First-principles data

Compound; Symmetry; Case; Functional; Remark; Result
amorphous Al2O3 with an amorphous ZrO2 overlayer; -; "Zr atom (bonded to 7 O at 2.12 to 2.36 Å; 1.9 Å from the defect's centre; 2.6 Å into the amorphous ZrO2 from the interface) at an O vacancy (charge 0; 4.2 Å into the amorphous ZrO2 from the interface) in a stack"; HSE06 ΔSCF; "atoms' shifts narrowly missed their lab check; one small model of the interface; includes a wider rearrangement of the stack"; zirconium 3d binding energy minus its average over the interior of the amorphous ZrO2 lacking the defect -1.30 eV
Nb3Al; Pm-3n; free-standing 1.02 nm diameter [100] nanowire, 24 atoms per repeat, as Al6Nb18, 300 K, current along the wire; RPBE on rescaled r2SCAN geometries; not checked against measurements; "ballistic conductance Gb 3.83 G₀; ballistic conductance normalised to cross-sectional area 0.360 ×10¹⁵ S/m²; ballistic conductance per unit area relative to bulk 0.374; conductivity normalised by its bulk value at the same constant τ 0.255; percentage of ballistic conductance carried by majority-spin electrons 70 %"
cubic RhAl (rhodium aluminide); #221; phosphorus trapped by the aluminum vacancy, P next to 8 Rh and 6 Al, including the vacancy's formation, P taken from PH3 with release of H2, removed Al referred to the pure element; r2SCAN+rVV10 on rescaled r2SCAN geometries; not checked against measurements; "solution energy without ZPE correction 2.60 eV; energy of solution corrected for zero-point vibrations using r2SCAN frequencies 2.40 eV"
amorphous Ga-Zn oxide (Ga:Zn = 1:1); -; "O atom (bonded to 1 Ga and 2 Zn; 3.11 Å from the defect) at an O vacancy (charge 0; the missing O was bonded to 1 Ga and 2 Zn; nearest metals Ga at 1.5 Å, Zn at 1.6 Å, Zn at 1.7 Å, Zn at 3.5 Å and Zn at 3.6 Å)"; LAK on r2SCAN geometries; "such values missed their lab check; a learned potential made the glass"; ¹⁷O C_Q 4.97 MHz
regular O atom near the interface of SiO2 on 4H-SiC(1-100); -; 1.2 Å into the amorphous SiO2 from interface 2, total charge +1, reaction: H in a bond of the channel → H on the interface's O; r2SCAN + transition-state theory with a kT/h prefactor; "one path at one site in one model; the bonds that change differ from those named; not checked against measurements"; "base-10 logarithm of the zero-point-corrected forward rate in s⁻¹ at 125 °C 3.3; base-10 logarithm of the zero-point-corrected forward rate in s⁻¹ at 400 °C 7.5; log10(k_rev/s⁻¹) with zero-point energy correction at 125 °C -10.2; log10(k_rev/s⁻¹) with zero-point energy correction at 400 °C -0.5"
beta-trisilicon tetranitride; -; P_Si–O_i center, net spin 0 μB at charge +1 and 1 μB at charge 0, in a metastable form at charge 0; DD-r2SCAN; "the pair isn't bound at some charges; such values missed their lab check"; emission bandwidth at 0 K for hole capture by a center of charge 0 0.83 eV
P diffusion along the Σ5 (210)[001] symmetric tilt grain boundary in fcc Ir; -; -; r²SCAN; this method missed its lab check; segregation energy relative to the most stable site in bulk Ir (negative = favourable) -2.17 eV
zircon-type ZrSiO4; -; point defect P_Si, net spin 1 μB at charge 0 and 0 μB at charge -1, in a metastable form at charge 0; r²SCAN; "one charge is never the lowest (negative U); it has rearranged away from the named sites; a lower electronic state was found; one vibration describes it poorly; such barriers missed their lab check, and real ones can be far lower"; "classical barrier to electron trapping by the defect in charge state 0, from configuration-coordinate curves 0.15 eV; Marcus barrier height for electron trapping at the defect with charge 0 0.09 eV; classical hole capture barrier at charge -1 from the configuration coordinate diagram 0.54 eV; nonradiative hole capture barrier in the Marcus approximation, charge state -1 before capture 0.30 eV"
amorphous In-Ga-O with In:Ga = 2:1; -; "O atom (bonded to 3 In and 1 Ga; 3.33 Å from the defect) at interstitial H (charge -1; as H on metal; nearest metals Ga at 1.7 Å, In at 1.9 Å, Ga at 3.0 Å, In at 3.2 Å and In at 3.4 Å)"; LAK on r2SCAN geometries; "such values missed their lab check; a learned potential made the glass; the structure isn't a minimum in HSE06; usually not the lowest form at this charge"; ¹⁷O C_Q -1.72 MHz
Sn(NMe2)4 adsorbed on fluorinated bixbyite In2O3(111), with 3.4 bridging F per nm²; -; coverage 0.56 per nm², intact; r2SCAN+rVV10; a bond of the surface opens; "net atoms-in-molecules (Bader) charge on the adsorbate 0.29 e; change in vacuum level on adsorption -0.82 eV"
otherwise passivated Si(001)-(2×1):H surface; -; "reaction Ge2H5* + H* → GeH2* + GeH4(g) (elimination from an adsorbed fragment; the group's GeH3 leaves with the other site's H, and its Ge atom bonds to that site) at the two atoms of one dimer (Ge-Ge2H5 and Ge-H), 2.36 nm² cell"; transition-state theory on RPBE//r2SCAN+rVV10; "not checked against measurements; this method's largest rise lies between other states"; "log10 of the barrier-crossing rate constant (k in s⁻¹) at 400 °C -0.8; log10 of the barrier-crossing rate constant (k in s⁻¹) at 600 °C 2.7; log10 of the barrier-crossing rate constant (k in s⁻¹) at 800 °C 5.0; log10 of the barrier-crossing rate constant (k in s⁻¹) at 1000 °C 6.5"
trigonal Ta2C (ditantalum carbide); #164; point defect O_i, another low site, O next to 6 Ta and 2 C, 2.17 Å from the nearest ideal Ta site; PBEsol on rescaled r2SCAN geometries; not checked against measurements; E − E_ref (no ZPE, ref. = most stable site in r2SCAN, with O adjacent to 4 Ta) -0.18 eV
an N vacancy near the interface of SiO2 on GaN(1-100); -; 0.5 Å into the GaN from interface 1, at a site bonded to 3 Ga + 1 Si; HISS; "one site in one model; shallow levels aren't counted; the defect moves or rebonds away from this site; includes a wider rearrangement of the stack; the carrier is trapped on other atoms nearby"; "stable charge state q at EF = EV (GaN) 3 e; charge state with the lowest formation energy for EF at the CBM of GaN -1 e"
reaction TiI4* → TiI3* + I* on Al-terminated γ-TiAl(110) precovered with 17.5 Al per nm²; -; 1.37 nm² cell; harmonic transition-state theory on optB88-vdW//rev-vdW-DF2; "the same calculation in rev-vdW-DF2 missed its lab check on clean surfaces' barriers; an adsorbed state may be short-lived; it may split as it lands; may be too fast, as any rise to the separated fragments isn't counted; DFT didn't follow the whole path"; "decadic logarithm of the forward rate coefficient in s⁻¹ at 200 °C 12.0; decadic logarithm of the forward rate coefficient in s⁻¹ at 300 °C 12.1; decadic logarithm of the forward rate coefficient in s⁻¹ at 400 °C 12.1"
clean Si(001)-2×1 treated in a periodic cell of four dimers; -; neutral Bi atom on Si's site, 1.18 nm² cell; HSE06-D3(BJ)//r2SCAN+rVV10; "r2SCAN+rVV10 missed its lab check; includes a rearrangement of the surface"; "segregation energy from layer 9 to layer 3 (beneath a dimer row), negative if favorable -0.21 eV; ΔE_seg (L9 → L4, sub-dimer-row site), <0 favourable -0.34 eV"
otherwise unpassivated InN(10-10) surface; -; "reaction Ga(CH3)2* → GaCH3* + CH3* (decomposition of an adsorbed fragment; the group's CH3 moves to a surface In atom that is three or more bonds from its site, and its Ga atom bonds to a surface N atom that is two bonds from its site) at two bonded surface atoms (In-H and N-Ga(CH3)2), 1.61 nm² cell"; transition-state theory on RPBE//r2SCAN+rVV10; r2SCAN+rVV10 missed its lab check on barriers; "log10(k/s⁻¹) at 400 °C 8.8; log10(k/s⁻¹) at 550 °C 9.5; log10(k/s⁻¹) at 700 °C 9.9"
diffusion of the substitutional Mn–V_Al complex along the [1-10]-axis Σ3 (111) symmetric tilt grain boundary of IrAl (CsCl type); -; -; RPBE; not checked against measurements; defect segregation energy, E_seg, from the IrAl bulk to the boundary (negative for attraction) 1.65 eV
reaction SiH2I2* → SiH2I* + I* on Si-terminated PtSi(011) (axes b < a < c) precovered with 17.7 Pt per nm²; -; 1.58 nm² cell; harmonic transition-state theory on rev-vdW-DF2; "this method missed its lab check on clean surfaces' barriers; an adsorbed state may be short-lived; it may split as it lands; the saddle is mainly another motion than the bond's breaking; further bonds break past the saddle"; "decadic logarithm of the forward rate coefficient in s⁻¹ at 200 °C 10.6; decadic logarithm of the forward rate coefficient in s⁻¹ at 300 °C 10.9; decadic logarithm of the forward rate coefficient in s⁻¹ at 400 °C 11.1"
amorphous In-Zn oxide (In:Zn = 5:1); -; In atom (bonded to 6 O at 2.12 to 2.29 Å), defect-free, quenched sample 4; HSE06 on r2SCAN geometries; "such values missed their lab check, which had only other elements; a learned potential made the glass"; indium-115 quadrupolar coupling C_Q 177 MHz
amorphous Ga-Zn oxide (Ga:Zn = 5:1); -; "O atom (bonded to 3 Ga; to 3 Ga and 1 Zn without the defect; 3.18 Å from the defect) at interstitial H (charge -1; as a hydroxyl; nearest metals Ga at 2.4 Å, Ga at 2.5 Å, Ga at 2.6 Å, Ga at 3.1 Å and Ga at 3.2 Å)"; LAK on r2SCAN geometries; "such values missed their lab check; a learned potential made the glass; metals trap two of the electrons; includes a lasting rearrangement of the glass"; ¹⁷O C_Q 4.22 MHz
Ru(0001), with a quarter layer of O in hcp hollows (2×2); -; "surface Ru atom (bonded to 9 Ru, and to O of the adsorbate; 1.1 Å below the adsorbate-free surface's top heavy atom) beside intact adsorbed WOCl4, coverage 0.99 per nm²"; r2SCAN+rVV10; at best metastable, as a reacted form is lower; "smallest bonded Ru–Ru distance 2.61 Å; longest Ru–Ru bond 2.74 Å; d(Ru–O_ads) 2.20 Å"
ZrF4(100) in the β phase; -; ligand transfer F* + Al(C2H5)3 → C2H5* + AlF(C2H5)2, which hands C2H5 to a top Zr atom (originally bonded to 6 F), 1.54 nm² cell; rev-vdW-DF2//r2SCAN+rVV10; not checked against measurements; "pre-reaction adsorption energy, negative for a bound state -0.62 eV; energy of reaction from the isolated reactants to the adsorbed products, without desorption -1.37 eV; E_rxn for the most stable form of the surface found, isolated reactants to isolated products -0.03 eV"
clean α-Al2O3(0001) surface; -; Nb atom (bonded to 5 Cl, and to 3 O of the surface) of intact adsorbed NbCl5, coverage 0.73 per nm²; r2SCAN ΔSCF on r2SCAN+rVV10 geometries; "not checked against measurements; at best metastable, as a reacted form is lower; less sure for a transition metal in a compound"; Nb 3d5/2 initial-state shift vs. Nb bound to 5 Cl in NbCl5(g) -0.02 eV
near-interface Ge vacancy in GeO2/Ge(001); -; 2.1 Å into the Ge from interface 1, at a site bonded to 4 Ge; HSE; "one site in one model; its rebonding leaves an atom further out short of a bond"; "M_tot (spin) for charge state -4 0.00 μ_B; shortest distance between Ge atoms on opposite sides of the vacancy, charge state -4 2.97 Å"